Calculated properties

With r2SCAN+rVV10 with HSE06 band edges, we obtain for the tetragonal Ba3SiO5 (110)/trigonal SiO2 (10-10) heterojunction a ΔE_v (Ba3SiO5 relative to SiO2) of 1.86 eV and a ΔE_c (Ba3SiO5 relative to SiO2) of -1.06 eV.
Calculations on the orthorhombic Al2TiO5 (010)/cubic Ge (110) heterojunction with r2SCAN+rVV10 with HSE06 band edges yield a ΔE_v (Al2TiO5 relative to Ge) of -3.85 eV and a ΔE_c (Al2TiO5 relative to Ge) of 0.197 eV.
Calculations on the B1 LiF (100)/trigonal Ge2As2Te5 (0001) heterojunction with r2SCAN+rVV10 with HSE06 band edges yield a ΔE_v (LiF relative to Ge2As2Te5) of -4.50 eV and a ΔE_c (LiF relative to Ge2As2Te5) of 6.89 eV.
Calculations on the cubic BaO (100)/tetragonal CuInSe2 (110) heterojunction with r2SCAN+rVV10 with HSE06 band edges yield a ΔE_v (BaO relative to CuInSe2) of -1.26 eV and a ΔE_c (BaO relative to CuInSe2) of 1.23 eV.